DFT results

CuNbO3 [P21/c], +1% biaxial strain in the (001) plane by GGA-PBEsol => median photon energy of the optical transitions 3.116 eV, strain energy 1.540 meV atom⁻¹, mean biaxial stress (tension positive) 2.353 GPa
montroydite (HgO) [No. 62], -0.8% uniaxial strain along [010] by r2SCAN+D3(BJ) => median photon energy of the optical transitions 5.699 eV, strain energy 0.224 meV atom⁻¹, uniaxial stress (tension positive) -0.409 GPa
Zr4Au4AlGa3 [P-43m], +2% uniaxial strain along [001] by r²SCAN => median photon energy of the optical transitions 2.655 eV, strain energy 2.647 meV atom⁻¹, uniaxial stress (tension positive) 2.119 GPa
BaGe3Te4 [No. 6] by WC => median photon energy of the optical transitions 2.322 eV